ZnInAlO4 (P2/m) | r2SCAN+rVV10 | net magnetic moment 0.0 μB/atom
Si₂CN₄ (Aea2, #41) | HSEsol | net magnetic moment 0.0 μB/atom
Cd₁₃PbLi₂Se₁₆ (I4̄2m, #121) | r2SCAN+rVV10 | net magnetic moment 0.0 μB/atom
MnVW4Se12 (P-6) | r2SCAN+rVV10 | net magnetic moment 0.0 μB/atom
Zn₁₅Mg₁₆BaTe₃₂ (C2, #5) | HSEsol | net magnetic moment 0.0 μB/atom
PbCu2SiS4 (P3121) | HSE06 | net magnetic moment 0.0 μB/atom
VTaC (P3m1, #156) | r2SCAN | net magnetic moment 0.0 μB/atom
PaNdO₄ (P4/mmm, #123) | r2SCAN (remark: 4f moments left out) | net magnetic moment 0.0 μB/atom
BaRa₂K₂O₄ (R3̄m, #166) | HSEsol | net magnetic moment 0.0 μB/atom
ZnCdGeSiN₄ (I4̄, #82) | r2SCAN | net magnetic moment 0.0 μB/atom
δ′-strontium metasilicate | r2SCAN | net magnetic moment 0.0 μB/atom
tin(IV) sulfate (Sn(SO₄)₂) (P2₁/c, #14) | HSE06 | net magnetic moment 0.0 μB/atom
Co5Pt4Ge (P4/m) | r2SCAN | net magnetic moment 1.1 μB/atom
Pt₄V (I4/m, #87) | PBEsol | net magnetic moment 0.0 μB/atom
W₂Ti₂KN₅ (R3̄m, #166) | r2SCAN | net magnetic moment 0.0 μB/atom
CuBi₂LaO₄Br₂ (I4̄m2, #119) | HSE06 | net magnetic moment 0.0 μB/atom
Mg3Zn8GaTe12 (P1) | HSEsol | net magnetic moment 0.0 μB/atom
SnHgCu₂Se₃S (Cm, #8) | r2SCANh | net magnetic moment 0.0 μB/atom
NdB6 (Pm-3m) | r2SCAN (remark: 4f moments left out) | net magnetic moment 0.0 μB/atom
Pd₃CaBa₂O₆ (Fmmm, #69) | r2SCAN+rVV10 | net magnetic moment 0.0 μB/atom
Mo₄WSc₂ (I4/mmm, #139) | r2SCAN | net magnetic moment 0.0 μB/atom
Zr7Sn16TcO47F (Cm) | PBE0 (remark: the magnetic order is undecided) | net magnetic moment 0.1 μB/atom
HfCuRbS₃ (Cmcm, #63) | HSE06 | net magnetic moment 0.0 μB/atom
Al₅Lu₂GdO₁₂ (I4̄2d, #122) | r2SCAN+rVV10 (remark: the magnetic order is undecided) | net magnetic moment 0.3 μB/atom